{"formula": "diamond cubic silicon", "case": "As_Si-C_i, charge +1, atom: Si with 1 C at 1.78 Å, 2 Si at 2.32 to 2.45 Å and 1 As at 2.40 Å, 1.8 Å from the defect", "xc": "HSE06 ΔSCF on r2SCAN geometries", "remark": "such values missed their lab check; one k-point can split like atoms by about 0.3 eV; the frozen core may make Si's shifts 10 to 20% too large", "core-level Si 2p binding-energy shift (relative to the perfect crystal) [eV]": 0.92}
{"formula": "4H-SiC", "sg": "P63mc", "case": "O on C's site next to a vacancy of Si, 4H polytype, charge -2, on the Si site with 4 C at 1.88 to 1.89 Å and the C site with 4 Si at 1.88 to 1.90 Å, atom: Si with 1 O at 1.83 Å and 3 C at 1.85 to 1.87 Å, 1.8 Å from the defect", "xc": "HSE06 ΔSCF on r2SCAN geometries", "remark": "such values missed their lab check; the frozen core may make Si's shifts 10 to 20% too large", "core-level Si 2p binding-energy shift (relative to the same site in the perfect crystal) [eV]": 0.54, "core-level Si 2p binding-energy shift (relative to the mean over Si's sites in the perfect crystal) [eV]": 0.52}
{"formula": "HfO2/SiO2 on Si0.75Ge0.25(001) strained to Si", "case": "Si atom (bonded to 2 O at 1.63 to 1.66 Å and 2 Ge at 2.33 to 2.42 Å; 0.5 Å into the Si0.75Ge0.25 from the Si0.75Ge0.25/SiO2 interface at the channel's lower face) in a stack", "xc": "HSE06 ΔSCF", "remark": "atoms' shifts narrowly missed their lab check; one small model of the interface; the alloy is an ordered stand-in; the frozen core made Si's shifts 12% too large in test molecules", "core-level Si 2p binding-energy shift (relative to the mean line inside the Si0.75Ge0.25) [eV]": 1.87}
{"formula": "amorphous SiO2 between Mo(110) electrodes with 1.8 more O per nm²", "case": "Si atom (bonded to 4 O at 1.60 to 1.62 Å; 5.2 Å into the amorphous SiO2 from the electrode's outer plane) in a stack", "xc": "LAK ΔSCF on r2SCAN geometries", "remark": "atoms' shifts narrowly missed their lab check; one small model of the interface; the stack has a lower, rebuilt form; the shift's zero is unsure by a few tenths of an eV; the frozen core made Si's shifts 12% too large in test molecules", "core-level Si 2p binding-energy shift (relative to the mean line 3 to 5.5 Å from the metal in the amorphous SiO2) [eV]": -0.01}
{"formula": "amorphous Al2O3/amorphous SiO2 heterostructure", "case": "Si atom (bonded to 4 O at 1.58 to 1.78 Å; 2.9 Å from the defect's centre; 0.5 Å into the amorphous SiO2 from the interface) at an O vacancy (charge +2; 1.7 Å into the amorphous SiO2 from the interface) in a stack", "xc": "PBEsol ΔSCF on HSE06 geometries", "remark": "atoms' shifts narrowly missed their lab check; one small model of the interface; atoms move off their sites; not converged with the cell's size; the frozen core made Si's shifts 12% too large in test molecules", "core-level Si 2p binding-energy shift (relative to the same atom without the defect) [eV]": 1.81, "initial-state part of the Si 2p shift (relative to the same atom without the defect) [eV]": 1.87, "final-state (screening) part of the Si 2p shift (relative to the same atom without the defect) [eV]": -0.06}
{"formula": "SiO2 on Si0.75Ge0.25(001) biaxially strained to the Si lattice constant", "case": "Si atom (bonded to 1 O at 1.66 Å, 2 Si at 2.36 to 2.60 Å and 1 Ge at 2.40 Å; 1.4 Å from the defect's centre; 0.8 Å into the Si0.75Ge0.25 from the interface) at an O vacancy (charge 0; 0.3 Å into the Si0.75Ge0.25 from the interface) in a stack", "xc": "r2SCAN ΔSCF on HSE06 geometries", "remark": "atoms' shifts narrowly missed their lab check; one small model of the interface; the alloy is an ordered stand-in; the frozen core made Si's shifts 12% too large in test molecules", "core-level Si 2p binding-energy shift (relative to the same atom without the defect) [eV]": -0.65}
{"formula": "Si4O5N2-covered Si(001)", "case": "Si atom (bonded to 1 H at 1.49 Å, 2 O at 1.62 to 1.64 Å and 1 Si at 2.48 Å; bonded to the added H; 0.1 Å into the Si from the interface) at interstitial H (charge 0; spin moment 1 μB; 0.4 Å into the Si from the interface) in a stack", "xc": "HSE06 ΔSCF", "remark": "atoms' shifts narrowly missed their lab check; one small model of the interface; the mean of any spin-split line; the frozen core made Si's shifts 12% too large in test molecules", "core-level Si 2p binding-energy shift (relative to the same atom without the defect) [eV]": -0.15}
{"formula": "4H-SiC(11-20)/SiO2 interface structure", "case": "Si atom (bonded to 3 O at 1.62 to 1.64 Å and 1 C at 1.80 Å; bonded to the added C; 2.7 Å into the amorphous SiO2 from the interface) at interstitial C (charge -1; spin moment 1 μB; 4.5 Å into the amorphous SiO2 from the interface) in a stack", "xc": "r2SCAN ΔSCF on HSE06 geometries", "remark": "atoms' shifts narrowly missed their lab check; one small model of the interface; the mean of any spin-split line; the frozen core made Si's shifts 12% too large in test molecules", "core-level Si 2p binding-energy shift (relative to the same atom without the defect) [eV]": -1.74}
{"formula": "amorphous Y2O3/amorphous SiO2 heterostructure", "case": "Si atom (bonded to 4 O at 1.60 to 1.63 Å; 6.2 Å into the amorphous SiO2 from the interface) in a stack", "xc": "HSE06 ΔSCF", "remark": "atoms' shifts narrowly missed their lab check; one small model of the interface; the frozen core made Si's shifts 12% too large in test molecules", "core-level Si 2p binding-energy shift (relative to the mean line inside the amorphous SiO2) [eV]": 0.00}
{"formula": "SiO2-covered Si(001)", "case": "Si atom (bonded to 3 O at 1.62 to 1.64 Å and 1 Si at 2.57 Å; 1.3 Å from the defect's centre; 1.2 Å into the amorphous SiO2 from the interface) at an O vacancy (charge 0; 0.5 Å into the amorphous SiO2 from the interface) in a stack", "xc": "r2SCAN ΔSCF on HSE06 geometries", "remark": "atoms' shifts narrowly missed their lab check; one small model of the interface; the frozen core made Si's shifts 12% too large in test molecules; includes this model's interface dipole", "core-level Si 2p binding-energy shift (relative to the mean line inside the Si without the defect) [eV]": 2.89}
{"formula": "zinc-blende SiGe", "sg": "F-43m", "case": "Se on Si's site, an ordered alloy, charge 0, atom: Si with 4 Ge at 2.38 to 2.40 Å, 3.9 Å from the defect", "xc": "r2SCAN ΔSCF", "remark": "such values missed their lab check; one k-point can split like atoms by about 0.3 eV; the frozen core may make Si's shifts 10 to 20% too large", "core-level Si 2p binding-energy shift (relative to the perfect crystal) [eV]": 0.08, "initial-state part of the Si 2p shift (relative to the perfect crystal) [eV]": 0.09, "final-state (screening) part of the Si 2p shift (relative to the perfect crystal) [eV]": -0.01}
{"formula": "zinc-blende GaAs", "sg": "F-43m", "case": "Si on Ga's site next to a vacancy of Ga, charge -2, atom: Si with 4 As at 2.36 to 2.42 Å, part of the defect", "xc": "PBEsol ΔSCF on r2SCAN geometries", "remark": "such values missed their lab check; one k-point can split like atoms by about 0.3 eV; the frozen core may make Si's shifts 10 to 20% too large; less sure, as charge may have moved towards the hole", "core-level Si 2p binding-energy shift (relative to Si on Ga's site at charge +1) [eV]": -0.81}
{"formula": "Si3N4-covered Si(001)", "case": "Si atom (bonded to 3 N at 1.69 to 1.78 Å and 1 Si at 2.31 Å; 2.5 Å from the defect's centre; 1.2 Å into the amorphous Si3N4 from the interface) at an N vacancy (charge -1; 3.3 Å into the amorphous Si3N4 from the interface) in a stack", "xc": "PBEsol ΔSCF on HSE06 geometries", "remark": "atoms' shifts narrowly missed their lab check; one small model of the interface; the frozen core made Si's shifts 12% too large in test molecules", "core-level Si 2p binding-energy shift (relative to the same atom without the defect) [eV]": -1.46, "initial-state part of the Si 2p shift (relative to the same atom without the defect) [eV]": -0.98, "final-state (screening) part of the Si 2p shift (relative to the same atom without the defect) [eV]": -0.48}
{"formula": "alpha-quartz SiO2", "sg": "P3221", "case": "interstitial Li, charge +1, atom: Si with 4 O at 1.59 to 1.64 Å and 1 Li at 2.55 Å, 2.6 Å from the defect", "xc": "HSE06 ΔSCF on r2SCAN geometries", "remark": "such values missed their lab check; the frozen core may make Si's shifts 10 to 20% too large", "core-level Si 2p binding-energy shift (relative to the perfect crystal) [eV]": 1.22}
{"formula": "HfO2/SiO2 on Si(001) (model 2)", "case": "Si atom (bonded to 4 O at 1.58 to 1.66 Å; 2.6 Å into the amorphous SiO2 from the SiO2/HfO2 interface nearest the channel's upper face) in a stack", "xc": "PBEsol ΔSCF on HSE06 geometries", "remark": "atoms' shifts narrowly missed their lab check; one small model of the interface; the frozen core made Si's shifts 12% too large in test molecules; includes this model's interface dipole", "core-level Si 2p binding-energy shift (relative to the mean line inside the Si) [eV]": 3.40, "initial-state part of the Si 2p shift (relative to the mean line inside the Si) [eV]": 1.46, "final-state (screening) part of the Si 2p shift (relative to the mean line inside the Si) [eV]": 1.94}
{"formula": "amorphous SiO2/amorphous InGaZnO4 heterostructure", "case": "Si atom (bonded to 1 H at 1.53 Å and 3 O at 1.60 to 1.61 Å; bonded to the added H; 1.2 Å into the amorphous SiO2 from the interface) at an O vacancy with added H (charge +1; 0.4 Å into the amorphous SiO2 from the interface) in a stack", "xc": "HSE06 ΔSCF", "remark": "atoms' shifts narrowly missed their lab check; one small model of the interface; the frozen core made Si's shifts 12% too large in test molecules", "core-level Si 2p binding-energy shift (relative to the mean line inside the amorphous SiO2 without the defect) [eV]": -0.28}